## ordered GaAs0.25Sb0.75 (No. 156)
rSCAN results
remark: doubtful: it includes the strain energy of another functional's geometry
formation enthalpy: -0.24 eV/atom

## YScAlN3 (No. 156)
r2SCAN meta-GGA results
formation enthalpy: -1.69 eV/atom

## Li2TaVO6 (R3)
TPSS results
remark: doubtful: it includes the strain energy of another functional's geometry
formation enthalpy: -2.47 eV/atom

## NaCl-type LaTe
r2SCAN meta-GGA results
formation enthalpy: -1.83 eV/atom
experimental value: formation enthalpy -279.2 kJ/mol, or -1.447 eV/atom (298 K, Knudsen effusion mass spectrometry)

## PbSnO3 (No. 127)
MACE-MPA-0 (machine-learned potential) results
formation enthalpy: -1.53 eV/atom

## TeSnO4 (No. 65)
r2SCAN meta-GGA results
remark: doubtful: it includes the strain energy of another functional's geometry
formation enthalpy: -1.34 eV/atom

## SbNbO4 (No. 2)
DFT (PBEsol) results
remark: doubtful: it relaxed to a cell whose proportions differ from the given one's by over 8%
formation enthalpy: -2.14 eV/atom

## ordered Ga0.5In0.5As0.5Sb0.5 (No. 160)
SCAN results
remark: doubtful: it includes the strain energy of another functional's geometry
formation enthalpy: -0.24 eV/atom

## YTiO3 (No. 221)
vdW-DF2 results
remark: doubtful: it includes the strain energy of another functional's geometry
formation enthalpy: -3.33 eV/atom

## YSc2In2N5 (No. 8)
DFT-LDA results
remark: doubtful: it includes the strain energy of another functional's geometry
formation enthalpy: -1.51 eV/atom

## Ba2CeWS6 (No. 123)
r2SCAN meta-GGA results
remark: doubtful: it includes the strain energy of another functional's geometry
formation enthalpy: -1.57 eV/atom

## ordered Ge1.5Si1.5N4 (No. 174)
PET-OMat-S+D3(BJ) (machine-learned potential) results
formation enthalpy: -0.73 eV/atom

## Ca2TiTaO6 (No. 123)
SevenNet-0 (machine-learned potential) results
formation enthalpy: -3.00 eV/atom

## IrSi (No. 198)
DFT (PBEsol) results
formation enthalpy: -0.66 eV/atom
experimental value: IrSi (Pnma): formation enthalpy -134 kJ/mol, or -0.694 eV/atom (298 K)

## ordered ZnGa0.5Al1.5O4 (No. 8)
DFT (PBEsol) results
remark: doubtful: it includes the strain energy of another functional's geometry
formation enthalpy: -2.35 eV/atom

## AlTaCSi (No. 160)
DFT (PBEsol) results
formation enthalpy: -0.24 eV/atom

## ordered Sn0.5Ge0.25Si0.25O2 (No. 35)
PBEsol+D3(BJ) results
remark: doubtful: it includes the strain energy of another functional's geometry
formation enthalpy: -2.02 eV/atom

## Pb2HfRuO6 (No. 12)
TPSS results
remark: doubtful: it includes the strain energy of another functional's geometry
formation enthalpy: -1.83 eV/atom

## BaLaAl2Ge2 (Pmm2)
DFT (PBE) results
formation enthalpy: -0.55 eV/atom

## WO3 (Pbca)
DFT (PBE) results
formation enthalpy: -2.14 eV/atom
experimental value: WO3 (P21/c): formation enthalpy -200.84 kcal/mol (298 K, yellow form)

## HfVNb2N4 (No. 25)
SCAN results
remark: doubtful: it includes the strain energy of another functional's geometry
formation enthalpy: -1.33 eV/atom

## InGa3NSb3 (No. 160)
DFT (PBE) results
formation enthalpy: 0.08 eV/atom

## NbVTi2Si4 (No. 47)
PET-MAD-S 1.6 (machine-learned potential) results
formation enthalpy: -0.41 eV/atom

## ordered InP0.25As0.75 (No. 121)
DFT (PBEsol) results
formation enthalpy: -0.21 eV/atom

## YScGaN3 (No. 156)
r2SCAN meta-GGA results
formation enthalpy: -1.39 eV/atom

## ordered Mg0.5Cd0.5S0.5Se0.5 (No. 25)
DFT-LDA results
formation enthalpy: -0.99 eV/atom

## Ti3Ru5RhAl3 (No. 99)
DFT-LDA results
remark: doubtful: it includes the strain energy of another functional's geometry
formation enthalpy: -0.74 eV/atom

## ordered InP0.5As0.5 (No. 156)
DFT (PBE) results
formation enthalpy: -0.22 eV/atom

## InSrH3 (No. 221)
DFT (PBEsol) results
formation enthalpy: 0.00 eV/atom

## Sc2GaN3 (No. 139)
DFT (PBE) results
formation enthalpy: -1.30 eV/atom

## SbTe (No. 225)
SevenNet-l3i5 (machine-learned potential) results
formation enthalpy: 0.00 eV/atom

## LiAlPtSn (F-43m)
DFT (PBEsol) results
formation enthalpy: -0.56 eV/atom